Calculated properties

## As3CaGeRh6 (space group P-6m2)
r²SCAN results
mean Bader basin volume (Ca): 12.4 Å³
mean Bader basin volume (Rh): 16.2 Å³
mean Bader basin volume (Ge): 11.6 Å³
mean Bader basin volume (As): 16.2 Å³

## Mg2Pt2Al3 (space group C2/m)
r²SCAN results
mean Bader basin volume (Mg): 6.2 Å³
mean Bader basin volume (Pt): 38.1 Å³
mean Bader basin volume (Al): 10.4 Å³

## yttrium gold aluminum silicide (YAu4Al8Si) (space group I4/mmm)
r²SCAN results
mean Bader basin volume (Y): 16.4 Å³
mean Bader basin volume (Au): 37.2 Å³
mean Bader basin volume (Al): 7.8 Å³
mean Bader basin volume (Si): 28.4 Å³

## Fe-Co compound Fe2Co (space group Cmcm)
r²SCAN results
mean Bader basin volume (Fe): 11.3 Å³
mean Bader basin volume (Co): 11.9 Å³